DFT results

Within r2SCAN+rVV10, a free-standing (101) slab of polar orthorhombic (Pca21) Hf<sub>0.5</sub>Zr<sub>0.5</sub>O<sub>2</sub> with 8 cation layers (polarization along the c axis, alternating Hf/Zr layers, coverage of 2 H<sub>2</sub>O per 37 Å² on each surface) (remark: not checked against measurements; it may have no barrier to the lower form; sensitive to the arrangement of H; only metastable; the k-mesh can miss a band edge) is found to have an electron affinity (from the bulk band edge, polarization's positive face) of 0.40 eV and an electron affinity (from the bulk band edge, polarization's negative face) of 3.39 eV.
the gas-phase reaction TiCl3(NEtMe) → TiCl3(NHMe) + C2H4 was studied in PBE0-D3(BJ) (remark: not checked against measurements), where its reaction enthalpy at 298 K equals 105.4 kJ/mol and its reaction entropy at 298 K and 1 bar equals 166 J/(mol K).
Within ωB97M-V//ωB97X-D3(BJ), the gas-phase dissociative electron attachment e⁻ + SnCl3(OMe) → SnCl3 + OCH3⁻ (remark: not checked against measurements) is found to have a thermochemical threshold energy at 0 K of 1.55 eV.
H-adsorbed RuAl(110) (θ = 4.0 H/nm², initially adsorbate-free surface) (cell area 1.00 nm²) was studied in r2SCAN+rVV10 (remark: from a provisional projection; r2SCAN+rVV10's magnetism here may be an artefact), where its mean ICOHP of the intact back bonds to Al before the modification (surface Ru bonded to 1 H of the added atoms) equals -1.94 eV and its mean ICOHP of the intact back bonds to Al after the modification (surface Ru bonded to 1 H of the added atoms) equals -1.86 eV.
gaseous WCl5(NHMe) (name: pentachloro(methylamido)tungsten) was studied in ωB97M-V//ωB97X-D3(BJ) (remark: not checked against measurements), where its vertical ionization energy equals 10.00 eV.
Within r2SCAN+rVV10, the reaction Si-H* + AcOH → Si-OAc* + H2 (AcOH = acetic acid) on Si(100)-2×1:H, with a single H on every dimer atom (supercell area of 1.18 nm²) (remark: not checked against measurements) is found to have a reaction energy (from the separated reactants to the adsorbed products) of -0.76 eV, a reaction energy (from the separated reactants to the separated products) of -0.71 eV and a desorption energy of the gaseous product of 0.05 eV.
Within r²SCAN, tetragonal SnO<sub>2</sub> (P42/mnm) with 2.08% of the O atoms replaced by S (1.1×10²¹ cm⁻³) (periodic array of neutral dopants, at the undoped r2SCAN lattice, site symmetry m, no spin-orbit coupling) (remark: not checked against measurements) is found to have a computed band gap of the undoped host of 1.787 eV.
Within PBEsol, polar orthorhombic (Pca21) Hf0.5Zr0.5O2 with Ga on 6.25% of the cation sites and F on 3.12% of the anion sites (stress-free, one quasi-random Hf15Zr15Ga2O62F2 cell, uniform polarization reversal with the polar and spacer layers swapping roles) (remark: the same calculation in r2SCAN+rVV10 missed its lab check; another path to the same state is lower; real films switch at far lower fields) is found to have an intrinsic coercive field from the path's steepest slope (forward) of 14.5 MV/cm and an intrinsic coercive field from the path's steepest slope (backward) of 9.8 MV/cm.
the reaction MoCl4* → MoCl3* + Cl* on Mo(110) precovered with 3.6 C2H5 per nm² (1.12 nm² cell) was studied in harmonic transition-state theory on r2SCAN+rVV10//rev-vdW-DF2 (remark: the same calculation in rev-vdW-DF2 missed its lab check on clean surfaces' barriers; it may split as it lands; may be too fast, as any rise to the separated fragments isn't counted; further bonds break past the saddle), where its log10 of the forward rate constant in s⁻¹ (200 °C) equals 10.0, its log10 of the forward rate constant in s⁻¹ (300 °C) equals 10.4 and its log10 of the forward rate constant in s⁻¹ (400 °C) equals 10.7.
Within RPBE//rev-vdW-DF2, c-CH(SiH<sub>2</sub>)CHCHCHCH adsorbed on the Si-terminated h-MoSi<sub>2</sub>(10-11) surface (remark: the same calculation in rev-vdW-DF2 missed its lab check) is found to have a formation energy (against SiH4(g), CH4(g) and H2(g)) of 6.28 eV.
Within ωB97X-D3(BJ), the protonolysis reaction RhCl(PF3)2(g) + N2H4(g) → Rh(NH2NH)(PF3)2(g) + HCl(g) is found to have a reaction entropy at 298 K and 1 bar of -24.5 J/(mol K) and a zero-point contribution to the reaction enthalpy of -10.3 kJ/mol.
An O atom (bonded to 1 In and 2 Ga at 1.85 to 2.13 Å) in low-density a-InGaZnO<sub>4</sub> (ρ = 5.53 g/cm³) (melt-quench model no. 5, without defects) was studied in r2SCAN with semicore states (remark: such values missed their lab check; a learned potential made the glass), where its quadrupole coupling C_Q of ¹⁷O equals 3.50 MHz.
A C vacancy adjacent to a Ti atom occupying a Si lattice site in 4H-silicon carbide [No. 186] (hexagonal C site plus cubic (k) Si site, M(q = 0) = 0 μ_B, M(q = -1) = 1 μ_B) was studied in HSE06 (remark: the spin is unsure; a lower electronic state was found; such barriers missed their lab check, and real ones can be far lower), where its Marcus capture barrier (electron capture at charge 0) equals 0.31 eV and its Marcus capture barrier (hole capture at charge -1) equals 1.11 eV.
HF-induced Ge-Ge bond breaking in GeH(OH)<sub>2</sub>-GeH<sub>3</sub> (a germanium cluster model) in water (3 added explicit waters, c(etchant) = 1 mol/L, along the associative path) was studied in ωB97M-V/SMD//B3LYP-D4 (remark: this method missed its lab check), where its Gibbs energy of the reactant complex relative to the separated reactants (25 °C) equals 19.0 kJ/mol, its Gibbs energy of the first intermediate relative to the separated reactants (adduct, 25 °C) equals 59.6 kJ/mol, its Gibbs energy of the second transition state relative to the separated reactants (Ge-Ge breaks, 25 °C) equals 141.5 kJ/mol, its Gibbs energy of the second intermediate relative to the separated reactants (with the bond broken and a new group on the center, 25 °C) equals 134.0 kJ/mol and its Gibbs energy of the product complex relative to the separated reactants (25 °C) equals -1.0 kJ/mol.
Within ωB97M-V//ωB97X-D3(BJ), the gas-phase dissociative ionization e⁻ + InMe(NMe3) → In(NMe3) + CH3⁺ + 2 e⁻ (remark: not checked against measurements) is found to have a thermochemical threshold energy at 0 K of 12.09 eV.
Within PBE0-D3(BJ)//ωB97X-D3(BJ), the gas-phase ion-pair formation e⁻ + SiCpF3 → SiF3⁻ + Cp⁺ + e⁻ (remark: not checked against measurements) is found to have a thermochemical threshold energy at 0 K of 9.31 eV.
Within ωB97M-V//ωB97X-D3(BJ), electron-impact polar dissociation of TeBr gas to Br⁻ + Te⁺ (remark: not checked against measurements) is found to have a thermochemical threshold energy at 0 K of 7.91 eV.
Within PBEsol, wurtzite-structure AlN (single-domain (0001) epitaxial film, +3% in-plane biaxial strain) (remark: not checked against measurements) is found to have a piezoelectric constant d33,f of a clamped film (along its normal) of 8.55 pm/V.
the aqueous cleavage of the Si-N bond of SiF3-N(SiH3)2 (a cluster model of silicon nitride) by NH2OH (by its O) (3 further explicit waters, etchant at 1 mol/L, associative path) was studied in ωB97M-V/SMD//B3LYP-D4 (remark: this method missed its lab check), where its Gibbs energy of the reactant complex relative to the separated reactants (25 °C) equals 26.7 kJ/mol, its Gibbs energy of the first transition state relative to the separated reactants (Si-O forms and H transfer, 25 °C) equals 37.8 kJ/mol, its Gibbs energy of the first intermediate relative to the separated reactants (adduct, 25 °C) equals -25.2 kJ/mol, its Gibbs energy of the second transition state relative to the separated reactants (2 H transfers, 25 °C) equals 31.7 kJ/mol, its Gibbs energy of the second intermediate relative to the separated reactants (adduct, 25 °C) equals 10.6 kJ/mol and its Gibbs energy of the third transition state relative to the separated reactants (Si-O forms, 25 °C) equals 28.3 kJ/mol.
a free pair of neutral manganese and mercury atoms (zero of energy at infinitely separated atoms, lowest electronic state obtained) was studied in scalar-relativistic ωB97M-V (remark: not checked against measurements), where its interaction energy (1.3 Å apart) equals 52.11 eV, its interaction energy (1.4 Å apart) equals 35.88 eV, its interaction energy (1.5 Å apart) equals 24.91 eV, its interaction energy (1.6 Å apart) equals 17.03 eV, its interaction energy (1.8 Å apart) equals 7.979 eV and its interaction energy (2 Å apart) equals 3.772 eV.
Within r2SCAN+rVV10//rev-vdW-DF2, CH3C(CH3)N adsorbed on Al-terminated Al3Ta(110) (remark: the same calculation in rev-vdW-DF2 missed its lab check) is found to have a formation energy (against CH4(g), NH3(g) and H2(g)) of 2.00 eV.
Migration of the F interstitial in dititanium nitride [No. 136] (at the highest-energy saddle point for 3D diffusion, F coordinated by 4 Ti and 3 N) was studied in r²SCAN, where its Bader charge of F equals -0.82 e and its Bader volume of F equals 7.9 Å³.
Fe adatom on free-standing h-BN monolayer with one 90°-rotated bond (Stone-Wales defect) (adsorption from the upper side, 72 sheet atoms per supercell) was studied in r2SCAN+rVV10 (remark: the atom heals the defect), where its highest filled level relative to the vacuum (on the atom's side) equals -4.13 eV and its lowest empty level relative to the vacuum (on the atom's side) equals -2.98 eV.
Within r2SCAN on HSE06 geometries, a Cu atom occupying a Ti lattice site in rutile titanium dioxide [No. 136] (charge 0, spin 3/2, about C1 symmetry, nucleus: O with 2 Ti at 1.87 to 1.98 Å and 1 Cu at 1.97 Å, 1.97 Å from the atom with the most spin, mean of 2 alike) (remark: a lower, rearranged state exists) is found to have a quadrupole coupling eQVzz/h of ¹⁷O of -4.06 MHz and a net spin on the atom (in its Voronoi cell) of 0.135 electrons.
Within RPBE on r2SCAN geometries, Ag diffusion via vacancies in nickel monosilicide [No. 62] (Ni-substitutional, in a pair with V_Ni, axes chosen so that c > a > b) (remark: not checked against measurements; an upper bound; activation energies built on it missed their lab check) is found to have a migration barrier (along [010]) of 2.39 eV, a upper bound on the migration barrier (in all three dimensions) of 2.45 eV and a top of the highest hop in which the guest moves (above the lowest guest-vacancy pair) of 1.01 eV.
gaseous TiMe2 (name: dimethyltitanium) was studied in ωB97X-D3(BJ), where its zero-point energy equals 1.826 eV.
the amorphous phase of Cu<sub>65</sub>Al<sub>35</sub> (from a melt-quench simulation) was studied in r2SCAN on PBEsol geometries (remark: one sample is partly crystalline; a learned potential made the glass), where its density of states at the Fermi level equals 0.22 states/(eV atom).
the aqueous cleavage of the Ge-S bond of GeH2(OH)-SGeH3 (a cluster model of GeS2) by acid hydrolysis with H3O⁺ (3 further explicit waters, etchant at 1 mol/L, direct path with no adduct) was studied in ωB97M-V/C-PCM//B3LYP-D4 (remark: this method missed its lab check; probably too high, as the hydronium must stay beside the bond), where its Gibbs energy barrier at 25 °C (largest rise from the reactants or any minimum reached first) equals 103.0 kJ/mol and its log10 of the Eyring rate per bond in s⁻¹ (25 °C, 1 mol/L of etchant) equals -5.3.
Within rev-vdW-DF2, a 4-layer stack of H-MoTe2 in AbA CaC AcA CbC stacking (stacking notation starts at the bottom, capitals mark anions) (remark: not checked against measurements) is found to have a computed band gap of 0.83 eV.
A Ga atom (bonded to 4 O; 3.93 Å from the defect) at an O vacancy (charge 0; the missing O was bonded to 2 In, 1 Ga and 1 Zn; nearest metals Zn at 1.8 Å, In at 1.8 Å, Ga at 2.3 Å, In at 2.6 Å and Zn at 3.3 Å) in amorphous 1:3:6 indium-gallium-zinc oxide was studied in LAK on r2SCAN geometries (remark: such values missed their lab check; a learned potential made the glass; it may ionize in a larger cell), where its quadrupole coupling C_Q of ⁷¹Ga equals 18.0 MHz.
S substituting for Cu at the coincidence interface of Al-terminated θ-CuAl2(001) with TiN(001) (areal solute density 1/0.72 nm⁻², commensurate 1:4 surface cells, θ = 0°, ε(TiN) = 0.3%, 0.3%) was studied in RPBE (remark: the same calculation in r2SCAN missed its lab check; an idealized interface, with no sites tried inside the TiN), where its Rice-Wang change in the work of separation per solute atom (negative if embrittling) (solute on the TiN fracture surface) equals -0.15 eV.
one Zn adatom on free-standing graphene with a ring vacancy, i.e. six atoms of one hexagon missing was studied in rev-vdW-DF2 on r2SCAN+rVV10 geometries (remark: the same calculation in r2SCAN+rVV10 missed its lab check), where its binding energy (at its deepest site, against the free atom, positive if bound) equals 3.59 eV and its energy relative to an adatom on the pristine sheet (at its deepest site) equals -3.47 eV.